Computed values

[mTASK] ordered W0.5Mo0.5S1.5Se0.5, freestanding sheet (remark: doubtful): conduction band minimum below the vacuum level = 3.95 eV
[HSE06 hybrid DFT] InSiTe3, freestanding sheet, biaxial strain ε∥ = -3%: conduction band minimum below the vacuum level = 4.01 eV
[SCAN] bismuth(III) oxychloride (BiOCl), freestanding sheet: conduction band minimum below the vacuum level = 4.69 eV
[r2SCAN meta-GGA] ordered InSe0.5S0.5, freestanding sheet (remark: doubtful): conduction band minimum below the vacuum level = 4.27 eV